Computed values

[rev-vdW-DF2] Ti2GaN (space group P6_3/mmc), Sn-for-Ti substitution, 1-in-16 replacement: average DOS within approximately ±0.4 eV of the Fermi level = 0.454 states/eV per atom
[GGA-PBEsol] YNi3Zn2 (space group Cmmm), Ti-for-Y substitution, 1-in-6 replacement: average DOS within approximately ±0.4 eV of the Fermi level = 0.675 states/eV per atom